Simulation summary

crystal; case; method; remark; result
Fm-3m Cu(111)/C2/m Ga2O3(100) junction; -; r²SCAN+rVV10; -; "minimum interfacial distance 2.25 Å; interfacial dipole energy 0.48 eV"
F-43m CuCl(100) on F-43m GaP(100), fit 2; -; HSE06; this method missed its lab check; "valence band offset (CuCl relative to GaP) 0.36 eV; conduction band offset (CuCl relative to GaP) 0.50 eV"
largely disordered AuBa deposited on amorphous HfO2; -; r2SCAN; a learned potential made the glass; "metal work function after separation from the dielectric 2.415 eV; ideal work of separation with unrelaxed surfaces 2.190 J/m^2"
Si in place of Al or Ga at the interface of AlN on GaN(0001); 2.85×10¹⁴ per cm²; HSE06; -; "ΔE_seg (GaN bulk → interface) 0.23 eV; ΔE_seg (AlN bulk → interface) -0.43 eV; site-energy difference ΔE (AlN interior − GaN interior) 0.66 eV"
P-3m1 Co2AlSi2(01-11)/I4_1/a BaWO4(001) contact; -; r²SCAN+rVV10 with HSE06 band edges; this method failed a lab check: a barrier's change between two metals on one substrate; "barrier height ΦBn 0.95 eV; barrier height ΦBp 5.27 eV"
Sc(0001)/single-layer ZrS2 junction; -; r²SCAN+rVV10 with HSE06 band edges; "the sheet didn't stay whole; this method failed a lab check: a barrier's change between two contacts, against spectra"; "barrier height ΦBn 0.523 eV; barrier height ΦBp 1.463 eV"
P6/mmm TaB2(10-11)/F-43m GaP(110) junction; -; r²SCAN+rVV10; -; "minimum interfacial distance 1.95 Å; interfacial dipole energy 0.01 eV"
junction between BaSn0.75Ge0.25O3 and Ba0.5Sr0.5Zr0.25Hf0.75O3, coherently strained to (001)-oriented Ba0.5Sr0.5Zr0.25Hf0.75O3; -; a dielectric-dependent hybrid + SOC; this method failed a lab check: barrier for electrons; conduction band offset (Ba0.5Sr0.5Zr0.25Hf0.75O3 relative to BaSn0.75Ge0.25O3) 3.423 eV